DFT results

PBE+D3 run on InGaAlAs3, (11-20) film, about 8 Å thick (on the ordered crystal's own axes), with Sb for the outermost As finished: theoretical direct band gap = 1.412 eV